Calculated properties

Crystal; Symmetry; Case; Theory; Remark; Boron-11 hyperfine tensor eigenvalue closest to zero [MHz]; Intermediate-magnitude principal value of the ¹¹B hyperfine tensor [MHz]; Boron-11 HFC principal value (largest in magnitude) [MHz]; Core contribution to A_iso(¹¹B) [MHz]
BN; F-43m; interstitial B, charge 0, spin 1/2, about C2v symmetry, nucleus: B with 4 N at 1.54 to 1.58 Å, 2.43 Å from the atom with the most spin, mean of 2 alike; hybrid DFT (HSE06); in a test radical the isotropic part was over 25% off the all-electron value; 2.34; 2.52; 5.63; 0.11